With vdW-DF2, we obtain for Ga_Zn (site 3 of 4) in Zn4BeTe5 in R3m (1/16 substitution) (remark: doubtful: the moment doesn't fit the electron count, so bands are partly filled on this k-mesh) a net spin moment of the cell of 0.574 μB and a largest spin moment on one atom of 0.118 μB. Calculations on F_O (site 1 of 3) in ReCoSr2O6 in P2_1/c (1/24 substitution) with r²SCAN (remark: not the ground state; doubtful) yield a net spin moment of the cell of 7 μB and a largest spin moment on one atom of 2.590 μB. Calculations on Mn substituting for Mg in CaMgGa2 in Fm-3m (1 in 8) with SOGGA (remark: doubtful: the moment doesn't fit the electron count, so bands are partly filled on this k-mesh) yield a net spin moment of the cell of 3.522 μB and a largest spin moment on one atom of 3.564 μB. Calculations on Tl_Pb in NbFePb2O6 in I4/mmm (1/6 substitution) with HSE (remark: not the ground state; doubtful) yield a net spin moment of the cell of 14 μB. Calculations on Pb_Te^0 in Pb4SSe2Te in P2/m (supercell of 32 atoms) with GGA-PBEsol (remark: doubtful: the moment doesn't fit the electron count, so bands are partly filled on this k-mesh) yield a net spin moment of the cell of 1.112 μB and a largest spin moment on one atom of 0.235 μB. With GGA-PBEsol, we obtain for Al_As^0 (site 2 of 3) in Al7P2As5 in I-4m2 (supercell of 70 atoms) a net spin moment of the cell of 2 μB and a largest spin moment on one atom of 0.335 μB. With BEEF-vdW, we obtain for Vac_Y^0 (site 1 of 2) in VY2AsO8 in I-4m2 (supercell of 36 atoms) a net spin moment of the cell of 3.001 μB and a largest spin moment on one atom of 0.412 μB. Calculations on Sb_Zn (next to 2 S and 2 Se) in Zn3Cd2S2Se3 in Imm2 (1/9 substitution) with r²SCAN yield a net spin moment of the cell of 0.958 μB and a largest spin moment on one atom of 0.292 μB. With r²SCAN, we obtain for V_Cl^0 (site 5 of 7) in Bi2TlCl7 in P-1 (supercell of 40 atoms) a net spin moment of the cell of 1.004 μB and a largest spin moment on one atom of 0.399 μB. Calculations on a neutral V-on-Te antisite in Cu3VS2Te2 in Cmm2 (32-atom cell) with r²SCAN yield a net spin moment of the cell of 5 μB and a largest spin moment on one atom of 3.108 μB. With GGA-PBEsol, we obtain for Cu_Mg in magnesium aluminate spinel (1/8 substitution) a net spin moment of the cell of 1 μB and a largest spin moment on one atom of 0.624 μB. Calculations on Ni_Co in CoRu5 in P-3m1 (Ni doping level: 25%) with GGA-PBEsol (remark: doubtful) yield a net spin moment of the cell of 3.474 μB. Calculations on F_O (4-fold site) in NbHf2ScO8 in C2 (1/16 substitution) with GGA-PBEsol yield a net spin moment of the cell of 1 μB. Calculations on Sn_Nb in lithium niobite in P6_3/mmc (1/8 substitution) with GGA-PBEsol (remark: doubtful: the moment doesn't fit the electron count, so bands are partly filled on this k-mesh) yield a net spin moment of the cell of 0.874 μB and a largest spin moment on one atom of 0.070 μB. Calculations on a substitutional vanadium impurity at the titanium site in perovskite calcium titanate in Pnma (1/8 substitution) with GGA-PBEsol yield a net spin moment of the cell of 1 μB and a largest spin moment on one atom of 0.620 μB. Calculations on Sb_S (site 3 of 3) in HgCu2SiS4 in Pmn2_1 (1/16 substitution) with r²SCAN yield a net spin moment of the cell of 1 μB and a largest spin moment on one atom of 0.180 μB.